Computed values

GGA-PBEsol gives the (001) surface of orthorhombic Na4ZnCdS4 in I222 (t_film = 16.3 Å) an electron affinity χ of 2.72 eV.